Calculated properties

Ga₄ZnMnO₈ in F-43m, no. 216 | HSE06 (remark: doubtful) | hole mass (harmonic mean over directions): 2.935 m_e
ramsdellite TiO2 in Pnma, (100) surface, 14.1 Å film | OFR2 (remark: doubtful: it includes the strain energy of another functional's geometry) | surface energy: 0.7 J/m2; vs experiment: TiO2 (rutile, P42/mnm): mean surface energy = 2.2 J/m² (surface enthalpy)
NbRb₂SeCl₅ in I4mm, no. 107, tungsten-for-niobium substitution, 1-in-4 replacement | M08-SO | calculated gap between filled and empty levels: 4.866 eV | net spin moment of the cell: 1 μB | largest spin moment on one atom: 1.071 μB
PbCdRb₂ in Cmcm, no. 63, bismuth-for-lead substitution, 1-in-8 replacement | HSE06 (remark: doubtful) | substitution energy: -0.6 eV
InZnGeN₃ in P2₁, no. 4 | HSE06 | calculated widest gap near the Fermi level: 2.128 eV | calculated gap between filled and empty levels: 2.128 eV
Al₈Si in I4/mmm, no. 139, (101) surface, film 10.8 angstroms in thickness | r2SCAN+rVV10 | surface energy: 1.2 J/m2
ZrTaCSn in P-3m1 | vdW-DF-C09 | calculated band gap: 0.0 eV
Al₁₂Mo₃Ti in Cm, no. 8, tungsten-for-molybdenum substitution (site 1 of 3), 1-in-6 replacement | HSE06 | substitution energy: 0.6 eV